{"formula": "Ti5Pd4Cu", "sg": "Pmmm, orthorhombic", "xc": "r²SCAN", "field gradient Vzz (Cu) [×10²¹ V/m²]": -2.77, "field gradient's asymmetry (Cu)": 0.35, "quadrupole coupling size (Cu) [MHz]": 14.7, "highest NQR line (Cu) [MHz]": 7.51}
{"formula": "La2Al3Ge", "sg": "Pmm2, orthorhombic", "xc": "r²SCAN", "field gradient Vzz (Ge) [×10²¹ V/m²]": -3.48, "field gradient's asymmetry (Ge)": 0.52, "quadrupole coupling size (Ge) [MHz]": 16.5, "highest NQR line (Ge) [MHz]": 2.69}